Computed values

r2SCAN with HSE06 band edges run on FeNi/SiGe(110) interface (remark: this method failed its lab check) finished: n-SBH = 0.82 eV, p-SBH = 0.21 eV